{"formula": "ZnTe", "sg": "R3m", "xc": "HSE06+D3", "calculated smallest valence-to-conduction band separation at the same k-point [eV]": 2.45, "volumetric mass density [g cm⁻³]": 5.82, "energy relative to competing phases [meV atom⁻¹]": 6, "observed": "ZnTe (zincblende, F-43m): band gap = 2.3 eV, density = 5.64 g/cm³"}
{"formula": "MoV2O5", "sg": "Cc", "xc": "r2SCAN+U", "calculated smallest valence-to-conduction band separation at the same k-point [eV]": 0.86}
{"formula": "Zn2CaO3", "sg": "Pnma", "xc": "r²SCAN", "calculated smallest valence-to-conduction band separation at the same k-point [eV]": 2.17}
{"formula": "Ni2NdSbO6", "sg": "P63/m", "xc": "r2SCAN+U+rVV10", "remark": "4f levels left out", "calculated smallest valence-to-conduction band separation at the same k-point [eV]": 2.91}
{"formula": "SrK2Si4", "sg": "P213", "xc": "HSE06", "calculated smallest valence-to-conduction band separation at the same k-point [eV]": 2.34, "calculated fundamental gap including spin–orbit effects [eV]": 2.23}
{"formula": "As9F", "sg": "P-3", "xc": "HSE06", "calculated smallest valence-to-conduction band separation at the same k-point [eV]": 1.39}
{"formula": "AlGaN2", "sg": "P3m1", "xc": "HSE06", "calculated smallest valence-to-conduction band separation at the same k-point [eV]": 4.21, "calculated fundamental gap including spin–orbit effects [eV]": 4.20}
{"formula": "Zr2Sb2O7", "sg": "P42/ncm", "xc": "HSE06", "calculated smallest valence-to-conduction band separation at the same k-point [eV]": 2.20, "calculated fundamental gap including spin–orbit effects [eV]": 2.20}
{"formula": "Ba2TeF2", "sg": "I4/mmm", "xc": "HSE06", "calculated smallest valence-to-conduction band separation at the same k-point [eV]": 3.22, "calculated fundamental gap including spin–orbit effects [eV]": 2.93}
{"formula": "HfGeF8", "sg": "Pbcm", "xc": "r2SCAN+rVV10", "calculated smallest valence-to-conduction band separation at the same k-point [eV]": 6.29}
{"formula": "Mg3Cs2Te4", "sg": "Ibam", "xc": "HSE06", "calculated smallest valence-to-conduction band separation at the same k-point [eV]": 3.40}
{"formula": "Li2Hf2IrPtAlSn", "sg": "Cc", "xc": "HSE06", "calculated smallest valence-to-conduction band separation at the same k-point [eV]": 2.04, "calculated fundamental gap including spin–orbit effects [eV]": 1.76}